Computed values

## HCOOH adsorbed on ethylbenzene-precovered Ru(10-15) (1.8 PhEt/nm²), 1.69 nm² cell, PhEt: ethylbenzene
RPBE//rev-vdW-DF2 results
remark: the same calculation in rev-vdW-DF2 missed its lab check on clean surfaces; an adsorbed state may be short-lived; the clean surface's cell may differ in width
ΔE_ads relative to the clean surface (positive = weaker adsorption): 0.20 eV

## Rh(acac)3 adsorbed on Rh(211) precovered with 5.6 NH per nm², 1.78 nm² cell, acac: acetylacetonate
RPBE//rev-vdW-DF2 results
remark: the same calculation in rev-vdW-DF2 missed its lab check on clean surfaces; it binds differently on the clean surface
ΔE_ads relative to the clean surface (positive = weaker adsorption): 0.28 eV

## NO on Ir(111) precovered with C5HF6O2 (hfac) at 1.9 per nm², 1.61 nm² cell, hfac: hexafluoroacetylacetonate
r²SCAN+rVV10//rev-vdW-DF2 results
remark: the same calculation in rev-vdW-DF2 missed its lab check on clean surfaces; the clean surface's cell may differ in width
ΔE_ads relative to the clean surface (positive = weaker adsorption): 0.13 eV

## Mo((CH3)3CN)2Cl2 adsorbed on Mo(110) precovered with 24.0 B per nm², surface cell area 1.75 nm²
r²SCAN+rVV10//rev-vdW-DF2 results
remark: the same calculation in rev-vdW-DF2 missed its lab check on clean surfaces; an adsorbed state may be short-lived; it may split as it lands; the search may have missed a lower arrangement of the layer; the clean surface was searched harder than the layer
ΔE_ads relative to the clean surface (positive = weaker adsorption): 2.52 eV